Computed values

low-density a-InGaZnO4 model with ρ = 5.24 g·cm⁻³, O atom (bonded to 1 In and 2 Ga; 2.38 Å from the defect) at an O vacancy holding one H (charge +1; as H on metal; the missing O was bonded to 2 In, 1 Ga and 1 Zn; nearest metals Ga at 1.8 Å, Zn at 2.0 Å, In at 2.5 Å, In at 3.1 Å and In at 3.7 Å) by HSE06 on r2SCAN geometries (remark: such values missed their lab check; a learned potential made the glass) -> nuclear quadrupole coupling constant C_Q of ¹⁷O 4.50 MHz